formula; space group; case; functional; density of states within about 0.4 eV of the Fermi level [states/eV per atom]
Sr₈ZnBi₅; I4̄; neutral Bi vacancy (site 1 of 2), periodic cell with 28 atoms; r2SCAN; 0.517